1. NHNH(ads) on Ir(211): RPBE//rev-vdW-DF2 (remark: the same calculation in rev-vdW-DF2 missed its lab check on binding energies) harmonic free energy of adsorption at 10 Pa (200 °C) -1.01 eV, harmonic free energy of adsorption at 10 Pa (300 °C) -0.75 eV, harmonic free energy of adsorption at 10 Pa (400 °C) -0.50 eV
2. AlH(N(CH3)2)2 adsorbed on Al-terminated θ-CuAl2(001): RPBE//rev-vdW-DF2 (remark: the same calculation in rev-vdW-DF2 missed its lab check on binding energies) harmonic free energy of adsorption at 10 Pa (200 °C) 0.31 eV, harmonic free energy of adsorption at 10 Pa (300 °C) 0.63 eV, harmonic free energy of adsorption at 10 Pa (400 °C) 0.94 eV
3. HCOOH(ads) on Ru(10-11): optB88-vdW//rev-vdW-DF2 (remark: the same calculation in rev-vdW-DF2 missed its lab check on binding energies) harmonic free energy of adsorption at 10 Pa (200 °C) 0.27 eV, harmonic free energy of adsorption at 10 Pa (300 °C) 0.55 eV, harmonic free energy of adsorption at 10 Pa (400 °C) 0.82 eV
4. C6H6 adsorbate on Al-terminated γ-TiAl (110): rev-vdW-DF2 (remark: this method missed its lab check on binding energies) harmonic free energy of adsorption at 10 Pa (200 °C) 0.61 eV, harmonic free energy of adsorption at 10 Pa (300 °C) 0.83 eV, harmonic free energy of adsorption at 10 Pa (400 °C) 1.04 eV
5. SiCl3OCH3 on Si-terminated NbSi2(10-12): rev-vdW-DF2 (remark: this method missed its lab check on binding energies) harmonic free energy of adsorption at 10 Pa (200 °C) 0.79 eV, harmonic free energy of adsorption at 10 Pa (300 °C) 1.04 eV, harmonic free energy of adsorption at 10 Pa (400 °C) 1.29 eV
6. Cl* on Al-terminated Al3Ta(110) (* = surface-bound atom): RPBE//rev-vdW-DF2 (remark: the same calculation in rev-vdW-DF2 missed its lab check on binding energies) harmonic free energy of adsorption at 10 Pa (200 °C) -2.56 eV, harmonic free energy of adsorption at 10 Pa (300 °C) -2.36 eV, harmonic free energy of adsorption at 10 Pa (400 °C) -2.16 eV
7. AlClF2 on Al-terminated Al3Ti(110): optB88-vdW//rev-vdW-DF2 (remark: the same calculation in rev-vdW-DF2 missed its lab check on binding energies) harmonic free energy of adsorption at 10 Pa (200 °C) -0.90 eV, harmonic free energy of adsorption at 10 Pa (300 °C) -0.64 eV, harmonic free energy of adsorption at 10 Pa (400 °C) -0.38 eV
8. MoOBr2 on Si-terminated tetragonal MoSi2(112): rev-vdW-DF2 (remark: this method missed its lab check on binding energies; some starts fell apart, so it may be short-lived) harmonic free energy of adsorption at 10 Pa (200 °C) -2.76 eV, harmonic free energy of adsorption at 10 Pa (300 °C) -2.45 eV, harmonic free energy of adsorption at 10 Pa (400 °C) -2.15 eV